r²SCAN+rVV10 run on monoclinic Rb2BaZn2S4 in C2/m finished: effective electron mass in the b direction = 0.29 m₀, electron effective mass along a direction 20° from [100] = 0.32 m₀, effective electron mass at 20° to the ab-plane normal = 0.41 m₀
r2SCAN run on monoclinic Na3Bi2SbS6 in C2/m finished: effective electron mass in the b direction = 0.20 m₀, electron effective mass m_e* at 23° to [101] = 0.21 m₀, electron effective mass m_e* at 19° to [10−1] = 3.2 m₀
r²SCAN+rVV10 run on rhombohedral BaSr8As6 in R-3 finished: m_n* parallel to the (001) plane = 0.59 m₀, c-axis electron effective mass = 0.52 m₀
r2SCAN run on Rb3CaPb2F9 in P-3m1 finished: m_n* parallel to the (001) plane = 1.4 m₀, c-axis electron effective mass = 1.4 m₀
r²SCAN+U run on hexagonal RaMn(CO3)F2 in P63/m finished: m_n* parallel to the (001) plane = 0.46 m₀, c-axis electron effective mass = 0.65 m₀
r2SCAN run on monoclinic CaB12H12 in C2/c finished: electron mass 3° off the c-axis = 0.55 m₀, effective electron mass in the b direction = 0.85 m₀, m_e* (3° from a*) = 0.86 m₀
r2SCAN run on trigonal Zn3MnS4 in P3m1 finished: m_n* parallel to the (001) plane = 4.1 m₀, c-axis electron effective mass = 5.7 m₀
r2SCAN run on tetragonal PmDyV2O8 in I-4m2 finished: m_n* parallel to the (001) plane = 1.3 m₀, c-axis electron effective mass = 0.98 m₀
r2SCAN run on tetragonal Sr2Cu2TeSeF2 in P4mm finished: m_n* parallel to the (001) plane = 0.30 m₀, c-axis electron effective mass = 0.45 m₀
r2SCAN run on NaLiO2 in P63/mmc finished: m_n* parallel to the (001) plane = 0.91 m₀, c-axis electron effective mass = 0.37 m₀
r²SCAN+rVV10 run on monoclinic Cd3Tl2Sb3 in C2/m finished: effective electron mass in the b direction = 0.076 m₀, effective mass of electrons along the ab-plane normal = 0.10 m₀, a-axis electron effective mass = 0.17 m₀
r2SCAN run on Fr2KGa3F12 in R-3m finished: m_n* parallel to the (001) plane = 0.47 m₀, c-axis electron effective mass = 0.53 m₀
r2SCAN run on rhombohedral LuB6O9(OH)3 in R3c finished: m_n* parallel to the (001) plane = 0.67 m₀, c-axis electron effective mass = 0.80 m₀
r²SCAN+U run on monoclinic CeU2O7 in C2/m finished: effective electron mass in the b direction = 6.1 m₀, a-axis electron effective mass = 9.3 m₀
r²SCAN+rVV10 run on Ga2GeBr6Cl2 in P-3 finished: m_n* parallel to the (001) plane = 0.44 m₀, c-axis electron effective mass = 1.0 m₀
r²SCAN+rVV10 run on orthorhombic Sr4BiS2 in Cmcm finished: a-axis electron effective mass = 0.23 m₀, effective electron mass in the b direction = 0.40 m₀, c-axis electron effective mass = 0.85 m₀
r²SCAN+U run on monoclinic Ca4MnFe3O10 in P21/c finished: a-axis electron effective mass = 0.42 m₀, effective electron mass in the b direction = 0.51 m₀
r²SCAN+U run on triclinic NaCeCu2Cl8 in P-1 finished: electron effective mass m_e* at 5° to [1−10] = 7.3 m₀, electron effective mass m_e* at 23° to [110] = 10 m₀, electron mass 16° off the c-axis = 29 m₀
r²SCAN+rVV10 run on orthorhombic VOF3 in P212121 finished: a-axis electron effective mass = 14 m₀, effective electron mass in the b direction = 25 m₀, c-axis electron effective mass = 31 m₀
r²SCAN+rVV10 run on tetragonal GeSe in I4/m finished: m_n* parallel to the (001) plane = 0.24 m₀, c-axis electron effective mass = 3.0 m₀
r2SCAN run on melilite-type Na2ZnV2O7 finished: m_n* parallel to the (001) plane = 15 m₀, c-axis electron effective mass = 20 m₀
r²SCAN+rVV10 run on monoclinic C10H12F8 in P21/c finished: electron mass 6° off the c-axis = 1.1 m₀, effective electron mass in the b direction = 2.6 m₀, m_e* (6° from a*) = 3.5 m₀
r²SCAN+rVV10 run on Rb2SnBr2Cl2 in I4/mmm finished: m_n* parallel to the (001) plane = 0.23 m₀, c-axis electron effective mass = 5.0 m₀
r2SCAN run on orthorhombic K2Li(SCN)3 in Pna21 finished: a-axis electron effective mass = 2.6 m₀, c-axis electron effective mass = 3.5 m₀, effective electron mass in the b direction = 9.9 m₀